{"formula": "C₁₅H₁₁Br₂MnN₃", "sg": "C2/c", "xc": "r2SCAN+rVV10", "Vzz(Mn) [×10²¹ V/m²]": 3.78, "electric field gradient asymmetry η at the manganese nucleus": 0.55, "absolute value of eQV_zz/h at the manganese nucleus [MHz]": 30.1, "highest ν_NQR(Mn) [MHz]": 8.59, "Vzz(Br) [×10²¹ V/m²]": 13.9, "electric field gradient asymmetry η at the bromine nucleus": 0.20}
{"formula": "Cl12 Pa1 Tl6", "sg": "R3̄", "xc": "r2SCAN+rVV10", "Vzz(Tl) [×10²¹ V/m²]": 9.31, "electric field gradient asymmetry η at the thallium nucleus": 0.41}